{"compound": "clean W(110)", "system": "triisobutylaluminium adsorbed on a full inhibitor layer of (dimethylamino)trimethylsilane (bound by SiMe3(NMe2) → SiC5H14N* + ½ H2; 2.0 per nm²), 1.48 nm² cell", "method": "r2SCAN+rVV10", "remark": "not checked against measurements", "adsorption energy of the intact molecule, negative when bound [eV]": -0.84}
{"compound": "amorphous WO3 with 4.1 OH per nm² (a model of tungsten's native oxide)", "system": "H2O adsorbed on a full inhibitor layer of trimethoxy(propyl)silane (bound by Si(nPr)(OMe)3 + H* → SiC5H13O2* + CH4O; 2.0 per nm²), 1.46 nm² cell", "method": "ωB97M-V//r2SCAN+rVV10", "remark": "r2SCAN+rVV10 missed its lab check on layers' densities and losses; one patch of a glass that a learned potential made", "adsorption energy of the intact molecule, negative when bound [eV]": -0.32}
{"compound": "bare TiN(100)", "system": "reaction [C4H10N]* + Mo(CO)6 → [C4H10N]Mo(CO)5* + CO at a full inhibitor layer of butylamine (bound by BuNH2 → C4H10N* + ½ H2; 5.6 per nm²), 1.78 nm² cell, gas at 10 Pa", "method": "transition-state theory on r2SCAN+rVV10", "remark": "not checked against measurements; from a constrained structure, not a true saddle; its electronic state is in doubt; the final products' energy is unknown; with estimated vibrations", "common logarithm of the net per-site reaction rate in s⁻¹ at 150 °C, competition from other reactions ignored": -41.8, "common logarithm of the net per-site reaction rate in s⁻¹ at 250 °C, competition from other reactions ignored": -34.2, "common logarithm of the net per-site reaction rate in s⁻¹ at 350 °C, competition from other reactions ignored": -29.0}
{"compound": "a-Si₃N₄ with an areal density of 4.3 per nm² for NH₂ and 4.3 per nm² for NH", "system": "reaction N-H* + Hf(NMe2)4 → N-Hf(NMe2)3* + HNMe2 (Hf(NMe2)4 = tetrakis(dimethylamido)hafnium) at a full inhibitor layer of benzoic acid (bound by PhCOOH + NH2* → C7H5O2* + NH3; 4.3 per nm²), less one molecule per cell,, 1.16 nm² cell, gas at 10 Pa", "method": "transition-state theory on rev-vdW-DF2//r2SCAN+rVV10", "remark": "not checked against measurements; a higher saddle may lie on the way; its edge-sharing tetrahedra may be unusually reactive; one patch of a glass that a learned potential made; the slab has a lower form; with estimated vibrations", "Arrhenius activation energy of the reaction from the adsorbed state at 250 °C [eV]": 3.97, "log10 of the surface reaction rate constant relative to the adsorbed state, k in s⁻¹, T = 250 °C": -29.7, "common logarithm of the rate coefficient for the reverse process (per second) at 250 °C": 8.4, "base-10 logarithm of the reactive sticking coefficient, 250 °C": -43.6}
{"compound": "a-Al₂O₃ with a surface OH coverage of 7.2 per nm²", "system": "H2O adsorbed on a full inhibitor layer of acetylacetone (enol) (bound by Hacac + OH* → C5H7O2* + H2O; 3.6 per nm²), 1.11 nm² cell", "method": "transition-state theory on ωB97M-V//r2SCAN+rVV10", "remark": "r2SCAN+rVV10 missed its lab check on layers' densities and losses; one patch of a glass that a learned potential made; the slab has a lower form", "k_B T² d ln k_des/dT for molecular desorption at 250 °C [eV]": 0.72, "base-10 logarithm of the rate constant for desorption of the intact molecule in s⁻¹ at 150 °C": 7.6, "base-10 logarithm of the rate constant for desorption of the intact molecule in s⁻¹ at 250 °C": 9.2, "base-10 logarithm of the rate constant for desorption of the intact molecule in s⁻¹ at 350 °C": 10.3, "base-10 logarithm of the rate constant for desorption of the intact molecule in s⁻¹ at 450 °C": 11.1}
{"compound": "a-MoO₃ with 4.1 OH/nm² (Mo native oxide model)", "system": "reaction Ru(tmm)(CO)3 → Ru(tmm)(CO)2* + CO (Ru(tmm)(CO)3 = tricarbonyl(trimethylenemethane)ruthenium) at a full inhibitor layer of pyridine (bound by pyridine → C5H4N* + H*; 2.0 per nm²), less one molecule per cell,, 1.46 nm² cell", "method": "rev-vdW-DF2//r2SCAN+rVV10", "remark": "not checked against measurements; from a constrained structure, not a true saddle; one patch of a glass that a learned potential made", "ΔE‡ relative to the separated reactants [eV]": 1.13, "activation energy from the adsorbed state [eV]": 1.79, "change in transition-state energy due to the inhibitor (inhibited − uninhibited, most favorable site on each) [eV]": 0.27}
{"compound": "amorphous HfO2 with 6.7 OH per nm²", "system": "reaction Hf(NO3)4 → Hf(NO3)3* + NO3* at a full inhibitor layer of (dimethylamino)trimethylsilane (bound by SiMe3(NMe2) + H* → SiC3H9* + C2H7N; 2.5 per nm²), less one molecule per cell,, 1.19 nm² cell, gas at 10 Pa", "method": "transition-state theory on r2SCAN+rVV10", "remark": "not checked against measurements; one patch of a glass that a learned potential made; the product can fall back, so it assumes a further step that takes 1 s; with estimated vibrations", "common logarithm of the net per-site reaction rate in s⁻¹ at 150 °C, competition from other reactions ignored": 1.0, "common logarithm of the net per-site reaction rate in s⁻¹ at 250 °C, competition from other reactions ignored": 1.1, "common logarithm of the net per-site reaction rate in s⁻¹ at 350 °C, competition from other reactions ignored": 1.0}
{"compound": "dehydrated amorphous SiO₂ with 1.4 free OH groups per nm² and strained, exposed Si atoms", "system": "reaction [C2H6N]* + Ru(tmm)(CO)3 → [C2H6N]Ru(tmm)(CO)2* + CO (Ru(tmm)(CO)3 = tricarbonyl(trimethylenemethane)ruthenium) at a full inhibitor layer of (dimethylamino)trimethylsilane (bound by SiMe3(NMe2) → SiC3H9* + C2H6N*; 0.7 per nm²), 1.45 nm² cell", "method": "optB88-vdW//r2SCAN+rVV10", "remark": "not checked against measurements; an unconfirmed saddle; one patch of a glass that a learned potential made; the slab has a lower form", "ΔE‡ relative to the separated reactants [eV]": 1.35, "activation energy from the adsorbed state [eV]": 2.29}